amorphous In-Ga oxide (In:Ga = 3:1), O atom (bonded to 2 In and 1 Ga at 1.81 to 2.13 Å), defect-free, quenched sample 5 / DFT-r2SCAN (remark: such values missed their lab check; a learned potential made the glass) / oxygen-17 quadrupolar coupling C_Q 5.15 MHz / electric field gradient asymmetry parameter 0.54